Calculated properties

With r²SCAN+rVV10, we obtain for a single Mo adatom on Al(111) with In in a quarter of its top layer (remark: the adatom is metastable, as it's lower once it enters or rearranges the surface; functionals disagree on its spin; the added element's arrangement is assumed) a distance to the nearest Al atom (at its lowest site) of 2.52 Å, a height above the clean surface's outermost atom (at its lowest site) of 0.58 Å and a magnitude of its Hirshfeld spin moment (at its lowest site) of 1.86 μB.

With B3LYP-D4/C-PCM, we obtain for the first transition state in the aqueous cleavage of the Si-O bond of Si(CH3)2-O in the ring Si(CH3)2O(SiH2O)3 (a cluster model of a low-k organosilicate) by OH⁻ (3 further explicit waters, etchant at 1 mol/L, associative path; at this point: Si-O forms) a Si-O distance (bond to the leaving group) of 1.669 Å, a magnitude of the imaginary frequency of 117 cm-1, a Si-O distance (forming bond) of 2.513 Å and an angle between the forming bond and the bond to the leaving group of 81 degrees.

With HSE06 (relaxed in HSE06), we obtain for an O vacancy in amorphous In-W-Zn oxide (In:W:Zn = 3:1:2) (Fermi level at the conduction band minimum, against ½O2) (remark: a learned potential made the glass; not checked against measurements; single trapped electrons weren't searched, and may be lower in hybrids) a standard deviation over sites of the formation energy (charge +2) of 0.51 eV.

With PBEsol at r²SCAN's lattice, we obtain for Si on Hf's site next to W on Hf's site in HfZrO4 [Pc] (polar orthorhombic phase, Hf and Zr in alternate (001) planes, charge +2, C1 symmetry, local vibrational mode: the 3rd highest of 3 found about its light atoms) (remark: its lab check passed, but had no case like this; may lie within the host's longitudinal optical band) a harmonic wavenumber (96-site cell, one k-point) of 812 cm-1.